Si–Si bond-breaking reaction of F⁻ with SiH(GeH3)2-SiH3, a cluster model for SiGe, in water, microsolvated by 3 extra waters, 1 mol/L etchant, associative route by ωB97M-V/C-PCM//B3LYP-D4 (remark: this method missed its lab check) => complexation free energy at 25 °C (reactant complex minus separated reactants) 50.9 kJ mol⁻¹, Gibbs free energy of the first intermediate (adduct) relative to the separated reactants at 25 °C 41.7 kJ mol⁻¹, G(INT2) − G(separated reactants) at 25 °C (bond broken, new group on the center) 91.6 kJ mol⁻¹, Gibbs free energy of TS3 (Si–O bond formation with H transfer) relative to the separated reactants at 25 °C 104.9 kJ mol⁻¹, ΔG(separated reactants → product complex) at 25 °C -29.6 kJ mol⁻¹
the aqueous cleavage of the Si-O bond of Si(CH3)(OH)2-OSiH3 (a cluster model of a low-k organosilicate) by water (helped by NH3), 3 further explicit waters, etchant at 1 mol/L, associative path by LC-ωPBE-D3(BJ)/SMD//B3LYP-D4 (remark: this method missed its lab check) => complexation free energy at 25 °C (reactant complex minus separated reactants) 14.1 kJ mol⁻¹, ΔG‡(TS1) vs. separated reactants (Si–O formation + H transfer, 25 °C) 62.2 kJ mol⁻¹, free energy of the adduct intermediate relative to the isolated reactants at 25 °C 61.6 kJ mol⁻¹, G_rel(TS2) at 25 °C (Si–O bond rupture, isolated reactants = 0) 70.5 kJ mol⁻¹, ΔG(separated reactants → product complex) at 25 °C 24.7 kJ mol⁻¹
the aqueous cleavage of the Ga-O bond of Ga(OH)2(H2O)-OSi(OH)3 (a cluster model of a silicate of Ga) by HF with H3O⁺, 3 further explicit waters, etchant at 1 mol/L, its parts already together, a path on which the metal first binds the new group by LC-ωPBE-D3(BJ)/SMD//B3LYP-D4 (remark: this method missed its lab check; includes the metal's uptake of water; the metal may hold too few waters; forms with a further bridge, which can be much lower, were left out) => complexation free energy at 25 °C (reactant complex minus separated reactants) -24.6 kJ mol⁻¹, ΔG‡(TS1) vs. separated reactants (Ga–F formation + H transfer, 25 °C) -2.4 kJ mol⁻¹, Gibbs free energy of the first intermediate (bond intact, new non-water ligand on the metal) relative to the separated reactants at 25 °C -49.7 kJ mol⁻¹, Gibbs free energy change from the isolated reactants to the second transition state (hydrogen transfer) at 25 °C -12.1 kJ mol⁻¹, ΔG(IM2) relative to isolated reactants (bond unbroken, new metal-bound group other than H₂O, T = 25 °C) -22.9 kJ mol⁻¹, ΔG(TS3, Ga–O cleavage) vs. separated reactants at 25 °C -15.5 kJ mol⁻¹
the aqueous cleavage of the Si-O bond of Si(OSiH3)(OH)2-OSiH3 (a cluster model of SiO2) by HF2⁻ with NH4⁺, 3 further explicit waters, etchant at 1 mol/L, its parts already together, associative path by ωB97M-V/SMD//B3LYP-D4 (remark: this method missed its lab check) => complexation free energy at 25 °C (reactant complex minus separated reactants) 16.4 kJ mol⁻¹, G_rel of the 1st TS (forming Si–F bond, 25 °C, zero at separated reactants) 54.7 kJ mol⁻¹, Gibbs free energy of the first intermediate (adduct) relative to the separated reactants at 25 °C 32.2 kJ mol⁻¹, ΔG(IM2) relative to isolated reactants (adduct, T = 25 °C) 37.0 kJ mol⁻¹, ΔG(separated reactants → product complex) at 25 °C 20.3 kJ mol⁻¹
F⁻-induced Si–N scission of Si(OSiH3)3-NHSiH3 (SiON cluster model) in water, microsolvated by 3 extra waters, 1 mol/L etchant, associative route by LC-ωPBE-D3(BJ)/SMD//B3LYP-D4 (remark: this method missed its lab check) => complexation free energy at 25 °C (reactant complex minus separated reactants) 31.2 kJ mol⁻¹, ΔG‡(TS1) vs. separated reactants (Si–O formation + H transfer, 25 °C) 78.8 kJ mol⁻¹, Gibbs free energy of the first intermediate (adduct) relative to the separated reactants at 25 °C 64.9 kJ mol⁻¹, free energy of the second transition state (2 hydrogen transfers) with respect to the isolated reactants at 25 °C 81.0 kJ mol⁻¹, ΔG(IM2) relative to isolated reactants (adduct, T = 25 °C) 34.1 kJ mol⁻¹, ΔG(isolated reactants → TS3) at 25 °C with the Si-F bond forming in TS3 70.5 kJ mol⁻¹
In-O bond-breaking reaction in wet etching of In silicate (cluster model [In(OH)3-OSi(OH)3]⁻) by aqueous H3PO4, 3 additional explicit water molecules, 1 M etchant, pathway in which the metal first binds the incoming group by PBE0-D3(BJ)/SMD//B3LYP-D4 (remark: this method missed its lab check; includes the metal's uptake of water; the metal may hold too few waters; forms with a further bridge, which can be much lower, were left out) => complexation free energy at 25 °C (reactant complex minus separated reactants) -56.2 kJ mol⁻¹, Gibbs free energy of the first intermediate (bond intact, new non-water ligand on the metal) relative to the separated reactants at 25 °C -63.9 kJ mol⁻¹, Gibbs free energy change from the isolated reactants to the second transition state (hydrogen transfer) at 25 °C -57.0 kJ mol⁻¹, ΔG(IM2) relative to isolated reactants (bond unbroken, new metal-bound group other than H₂O, T = 25 °C) -53.5 kJ mol⁻¹, ΔG(TS3, In–O cleavage) vs. separated reactants at 25 °C -33.9 kJ mol⁻¹, ΔG(separated reactants → product complex) at 25 °C -48.8 kJ mol⁻¹
aqueous cleavage of the Si-O bond of Si(OSiH3)2(CH3)-OSiH3 (a cluster model of a low-k organosilicate) by water (helped by F⁻), microsolvated by 3 extra waters, 1 mol/L etchant, associative route by PBE0-D3(BJ)/SMD//B3LYP-D4 (remark: this method missed its lab check) => complexation free energy at 25 °C (reactant complex minus separated reactants) 31.2 kJ mol⁻¹, G_rel of the 1st TS (forming Si–O bond, 25 °C, zero at separated reactants) 76.2 kJ mol⁻¹, free energy of the adduct intermediate relative to the isolated reactants at 25 °C 70.7 kJ mol⁻¹, Gibbs energy of the Si–O cleavage/H-transfer transition state TS2 at 25 °C relative to the reactants at infinite separation 108.4 kJ mol⁻¹, ΔG(separated reactants → product complex) at 25 °C 21.8 kJ mol⁻¹
aqueous cleavage of the Si-O bond of Si(OSi(OH)3)2F-OSi(OH)3 (a cluster model of SiO2) by water, associative mechanism, in pure water, 3 extra water molecules treated explicitly by ωB97M-V/C-PCM//B3LYP-D4 (remark: this method missed its lab check) => complexation free energy at 25 °C (reactant complex minus separated reactants) -0.8 kJ mol⁻¹, Gibbs free energy of the first intermediate (adduct) relative to the separated reactants at 25 °C 50.0 kJ mol⁻¹, Gibbs free energy change from the isolated reactants to the second transition state (hydrogen transfer) at 25 °C 63.7 kJ mol⁻¹, ΔG(IM2) relative to isolated reactants (adduct, T = 25 °C) 60.5 kJ mol⁻¹, free energy of the H-transfer transition state TS3 relative to the isolated reactants at 25 °C 57.0 kJ mol⁻¹, G(INT3, adduct) − G(separated reactants) at 25 °C 49.9 kJ mol⁻¹
aqueous oxidation of the Si-H bond of Si(OSiH3)3-H (a cluster model of silicon's native oxide) by ClO⁻, with 3 extra water molecules treated explicitly, 1 mol L⁻¹ etchant, oxidation via a multistep mechanism by ωB97M-V/C-PCM//B3LYP-D4 (remark: this method missed its lab check) => complexation free energy at 25 °C (reactant complex minus separated reactants) 43.4 kJ mol⁻¹, G_rel of the 1st TS (forming Si–O bond, 25 °C, zero at separated reactants) 40.5 kJ mol⁻¹, free energy of the adduct intermediate relative to the isolated reactants at 25 °C 26.9 kJ mol⁻¹, Gibbs energy of the second transition state relative to the separated reactants (H-O forms, Si-H breaks and O-Cl breaks, 25 °C) 68.8 kJ/mol, ΔG(separated reactants → product complex) at 25 °C -409.3 kJ mol⁻¹
aqueous Ga-As scission with HCl as the etching species (Ga(OH)2(H2O)-AsH2 cluster for GaAs), microsolvated by 3 additional H2O, c(preassociated etchant) = 1 mol/L, direct path without an adduct by r2SCAN-D4/SMD//B3LYP-D4 (remark: this method missed its lab check; includes the metal's uptake of water; the metal may hold too few waters) => complexation free energy at 25 °C (reactant complex minus separated reactants) -29.7 kJ mol⁻¹, relative Gibbs free energy of transition state 1 (H transfer, 25 °C, separated reactants = 0) 22.1 kJ mol⁻¹, ΔG of INT relative to isolated reactants at 25 °C (bond uncleaved, no new non-water ligand on the metal) 5.1 kJ mol⁻¹, Gibbs energy of the second transition state relative to the separated reactants (Ga-Cl forms and Ga-As breaks, 25 °C) 9.7 kJ/mol, ΔG(separated reactants → product complex) at 25 °C -37.1 kJ mol⁻¹
the aqueous cleavage of the Si-N bond of Si(NH2)3-NHSiF3 (a cluster model of silicon nitride) by water (helped by H3PO4), 3 further explicit waters, etchant at 1 mol/L, associative path by ωB97M-V/C-PCM//B3LYP-D4 (remark: this method missed its lab check) => complexation free energy at 25 °C (reactant complex minus separated reactants) 10.0 kJ mol⁻¹, G_rel of the 1st TS (forming Si–O bond, 25 °C, zero at separated reactants) 24.9 kJ mol⁻¹, Gibbs free energy of the first intermediate (adduct) relative to the separated reactants at 25 °C 13.6 kJ mol⁻¹, ΔG(IM2) relative to isolated reactants (adduct, T = 25 °C) 23.0 kJ mol⁻¹, G(INT3, adduct) − G(separated reactants) at 25 °C -31.9 kJ mol⁻¹, Gibbs free energy change from the separated reactants to the fourth intermediate (an adduct) at 25 °C 29.7 kJ mol⁻¹
the aqueous cleavage of the Ti-O bond of Ti(OH)2F-OTi(OH)3 (a cluster model of TiO2) by HF, 3 further explicit waters, etchant at 1 mol/L, a path on which the metal first binds the new group by LC-ωPBE-D3(BJ)/SMD//B3LYP-D4 (remark: this method missed its lab check; includes the metal's uptake of water; the metal may hold too few waters; forms with a further bridge, which can be much lower, were left out) => complexation free energy at 25 °C (reactant complex minus separated reactants) -1.3 kJ mol⁻¹, ΔG‡(TS1) vs. separated reactants (Ti–F formation + H transfer, 25 °C) 18.7 kJ mol⁻¹, Gibbs free energy of the first intermediate (bond intact, new non-water ligand on the metal) relative to the separated reactants at 25 °C -30.8 kJ mol⁻¹, Gibbs free energy change from the isolated reactants to the second transition state (hydrogen transfer) at 25 °C -7.0 kJ mol⁻¹, ΔG(IM2) relative to isolated reactants (bond unbroken, new metal-bound group other than H₂O, T = 25 °C) -14.1 kJ mol⁻¹, ΔG(TS3, Ti–O cleavage) vs. separated reactants at 25 °C 12.2 kJ mol⁻¹